DFT results

Ba$_2$PdH$_4$(410) (space group Pnma) by r²SCAN+rVV10 → surface energy γ 0.7 J m⁻²
ordered Mg$_{0.3}$Zn$_{0.7}$F$_2$(105) (space group P2/m) by r²SCAN → surface energy γ 0.6 J m⁻²
Gd2V2O2Se3 (space group P3m1), (10-14) surface by r²SCAN → surface energy γ 1.0 J m⁻²
ZrPt$_5$Si(001) (space group P4/mmm) by r²SCAN → surface energy γ 1.8 J m⁻²
LaWN$_3$(111) (space group Pna2$_1$) by r²SCAN → surface energy γ 1.5 J m⁻²
Hf$_3$GaN(011) (space group Cmcm) by r²SCAN → surface energy γ 2.1 J m⁻²
Li$_2$CaMo$_6$Se$_8$(001) (space group P$\bar{1}$) by r²SCAN → surface energy γ 0.4 J m⁻²
HfFeCo(110) (space group Imma) by r²SCAN → surface energy γ 2.6 J m⁻²
VMnCo2 (space group Fm-3m), (110) surface by r²SCAN → surface energy γ 2.5 J m⁻²
Ba$_3$GaN$_3$(010) (space group Cmcm) by r²SCAN → surface energy γ 0.4 J m⁻²
HgNbO$_3$(110) (space group Pm$\bar{3}$m) by r²SCAN (remark: perhaps lowered by a distortion) → surface energy γ 0.3 J m⁻²
CaY$_3$CuAu$_3$Si$_4$(10$\bar{1}$0) (space group P$\bar{6}$m2) by r²SCAN → surface energy γ 1.3 J m⁻²
ThSe(103) (space group I4$_1$md) by r²SCAN+rVV10 → surface energy γ 1.2 J m⁻²
Hf$_{12}$O$_{23}$(021) (space group P1) by r²SCAN → surface energy γ 1.2 J m⁻²
AgAlHfSe$_4$(100) (space group P4$_1$22) by r²SCAN (remark: perhaps lowered by a distortion) → surface energy γ 0.4 J m⁻²
Sc$_3$Ni$_7$B$_2$(021) (space group Cmmm), spin-unpolarized by r²SCAN → surface energy γ 2.0 J m⁻²